DFT results

| Crystal | Symmetry | System | Functional | Remark | Result |
|---|---|---|---|---|---|
| PbTi2SnO6 | Fm-3m | at 4 GPa | mBJ | - | calculated direct band gap 1.586 eV |
| Hf3Pt | Pm-3n | - | GGA-PBEsol | without LO-TO splitting | ω_max(Γ) 208 cm^-1 |